Computed values

Calculations on a vacant O site (Va_O) in baddeleyite-type hafnium(IV) oxide (O site surrounded by 3 Hf atoms averaging 2.08 Å away, m_tot(q = +1) = 1 μB, m_tot(q = 0) = 0 μB, q = 0 not in its ground-state configuration) with DFT-HSE06 (remark: such energies were too low in their lab check) yield a vertical emission energy for radiative electron capture at charge state +1 of 0.60 eV and a vertical excitation energy from the defect level to the CBM, initial charge state 0 of 2.68 eV.
With HISS, we obtain for a Re-for-Si substitution (Re_Si) in α-quartz silicon(IV) oxide (overall spin moment 1 μB when the defect charge is 0, 2 μB when it is -1, metastable arrangement when it is -1) (remark: such values missed their lab check) a vertical emission energy for radiative electron capture at charge state 0 of 0.95 eV, a vertical excitation energy from the defect level to the CBM, initial charge state -1 of 3.94 eV, a vertical emission energy for radiative hole capture at charge state -1 of 5.03 eV and an E_opt (vertical), hole photoionization to the valence band from charge 0 of 8.02 eV.
Calculations on O on N's site in β-Si3N4 (P63/m) (on the N site with 3 Si neighbours at a mean 1.73 Å, net spin 1 μB at charge 0 and 0 μB at charge -1) with DD-r2SCAN (remark: one charge is never the lowest (negative U); such values missed their lab check) yield a vertical emission energy for radiative electron capture at charge state 0 of 1.14 eV, a vertical excitation energy from the defect level to the CBM, initial charge state -1 of 3.76 eV, a vertical emission energy for radiative hole capture at charge state -1 of 3.19 eV and an E_opt (vertical), hole photoionization to the valence band from charge 0 of 5.81 eV.